{"compound": "TaNiAl₆", "space_group": "C2, #5", "method": "SevenNet-l3i5 (machine-learned potential)", "remark": "doubtful: it relaxed to a cell whose proportions differ from the given one's by over 8%", "ΔE_f [eV/atom]": -0.29}
{"compound": "Ag3RhPt5", "space_group": "Fmm2", "method": "r2SCAN meta-GGA", "ΔE_f [eV/atom]": 0.07}